{"formula": "monoclinic BaGa2Li2N4Sr", "sg": "P2_1, No. 4", "xc": "r2SCAN", "bulk modulus [GPa]": 90}
{"formula": "monoclinic NbO6V2", "sg": "Pc, No. 7", "xc": "r2SCAN+U", "bulk modulus [GPa]": 196}